Simulation summary

rock-salt PbSe (Fm-3m), (110) facet, 6.6 Å thick film by DFT-PBEsol => theoretical band gap 0.0 eV; vs experiment: bulk PbSe (cubic, Fm-3m): band gap = 0.28 eV (direct)